Task: estimate the DFT (r2SCAN) result for orthorhombic Cs1 Mo2 O8 Pr1 in #49.
Answer: formation energy -2.61 eV per atom

Task: estimate the DFT (r2SCAN) result for ScMgPdPt in P4mm.
Answer: Sc-3d N(E_F) per eV per Sc atom 0.50, Pd-4d N(E_F) per eV per Pd atom 0.19 and Pt-5d N(E_F) per eV per Pt atom 0.25